First-principles data

transition-state theory on r2SCAN+rVV10 predicts that the reaction Hf(MeCp)2Me2 → Hf(MeCp)2Me* + Me* (Hf(MeCp)2Me2 = dimethylbis(methylcyclopentadienyl)hafnium) on amorphous HfO2 with 6.7 OH per nm² (1.19 nm² cell, gas at 10 Pa) (remark: this method missed its lab check on sticking probabilities; a lower path may exist; crowded by its periodic images; one patch of a glass that a learned potential made; other bonds change too; with estimated vibrations) has a log₁₀ of the Arrhenius prefactor for the surface reaction starting from the adsorbed state, in s⁻¹, at 250 °C of 11.6 and a log10(k/s⁻¹) from the adsorbed state at 250 °C of -2.3.
LAK on r2SCAN geometries gives a Ga atom (bonded to 4 O; to 5 O without the defect; 3.81 Å from the defect) at interstitial H (charge +1; as a hydroxyl; nearest metals Ga at 2.3 Å, Zn at 2.6 Å, In at 2.8 Å, In at 2.9 Å and In at 3.0 Å) in amorphous InGaZnO₄ (remark: such values missed their lab check; a learned potential made the glass; includes a lasting rearrangement of the glass) a NQCC C_Q for Ga-71 of 26.0 MHz.
r2SCAN-D4//ωB97X-D3(BJ) gives gaseous Cu(acac)(OH2) (name: (acetylacetonato)(aqua)copper) (remark: not checked against measurements) an adiabatic electron affinity (anion is a weakly bound complex of fragments) of 0.23 eV and a VDE of the anion (dissociated into weakly bound fragments) of 1.56 eV.
r2SCAN+rVV10//rev-vdW-DF2 predicts that Ru(tmm)(CO)3 adsorbed on Ru/Si-terminated CsCl-type RuSi(110) (tmm: trimethylenemethane) (remark: the same calculation in rev-vdW-DF2 missed its lab check on binding energies) has a ΔG of adsorption at 200 °C and a pressure of 10 Pa, harmonic adsorbate model of 0.64 eV, a ΔG of adsorption at 300 °C and a pressure of 10 Pa, harmonic adsorbate model of 0.89 eV and a ΔG of adsorption at 400 °C and a pressure of 10 Pa, harmonic adsorbate model of 1.14 eV.
r2SCAN gives an O atom (bonded to 3 In; 2.55 Å from the defect) at interstitial H (charge -1; as a hydroxyl; nearest metals In at 2.4 Å, In at 2.5 Å, In at 2.6 Å, Ga at 2.9 Å and In at 2.9 Å) in amorphous In-Ga-O with In:Ga = 3:1 (remark: not checked against measurements; a learned potential made the glass; it may ionize in a larger cell; metals trap two of the electrons, and in HSE06 such forms are almost never as stable as charge +1; without the cell's charged background, about 0.2 eV higher per unit of positive charge; with the core hole its sign may differ) an O 1s binding energy shift in the initial-state approximation, relative to the O mean in the pristine film of -0.35 eV and an initial-state chemical shift of the O 1s XPS binding energy from the same atom's defect-free value of -0.25 eV.
PBEsol on HSE06 geometries gives Crᵢ-B_Si in silicon-I (charge +1, spin 2, about Cs symmetry, nucleus: Si with 4 Si at 2.35 to 2.46 Å and 1 Cr at 2.47 Å, 2.47 Å from the atom with the most spin, mean of 2 alike) (remark: the isotropic part lacks core polarization) an isotropic HFCC of ²⁹Si of 5.57 MHz and an anisotropic HF interaction constant b for ²⁹Si (defined by A∥ = a + 2b) of -1.43 MHz.
r2SCAN+rVV10 gives Zr:HfO₂, tetragonal P42/nmc, 75% cation-site substitution, dopants ordered into adjacent cation planes in turn perpendicular to the polar-phase c axis (Zr₂₄Hf₈O₆₄ supercell, zero stress) a unit-cell volume per cation site of 33.42 Å³.
r2SCAN predicts that chlorine interstitial (Cl_i) in a-In-Ga-Zn-O with In:Ga:Zn = 5:1:6 (at a site where it rests at charge -1 as a chloride ion, with Cl bonded to Zn at 2.31 Å, Zn at 2.37 Å, In at 2.98 Å, Fermi level at the conduction band minimum, against ½Cl2) (remark: a learned potential made the glass; not checked against measurements; one site in one model) has an E^f (q = -1) of -0.80 eV.